Simulation summary

formula; symmetry; system; theory; remark; result
SrMg2Sn2; I4/mmm; -; HSE; -; volume 29.2 Å³/atom
Sr2GeO4; P21/m; at 4 GPa; AM05; -; theoretical energy band gap 4.01 eV
NiAs-type SnCu; -; -2.4% biaxial strain in the (10-10) plane; GGA-PBEsol; doubtful; energy relative to the unstrained structure 8.759 meV atom⁻¹
ordered Ge0.125Si0.875; #115; -; GGA-PBEsol; -; theoretical energy band gap 0.40 eV
PdNi2Ga; #123; +1.6% biaxial strain in the (110) plane; GGA-PBEsol; -; magnetic moment per atom 0.19 Bohr magnetons per atom
Cs2SeI4; #139; -; HSE; -; CBM effective mass 0.61 m_e
TaV3P2; #107; -; HSE12s; -; lowest Γ-point phonon frequency excluding acoustic modes (imaginary reported as negative) 134.9 cm⁻¹
Ba2HfZrO6; #123; -0.8% biaxial strain in the (001) plane; HSE; -; theoretical energy band gap 4.85 eV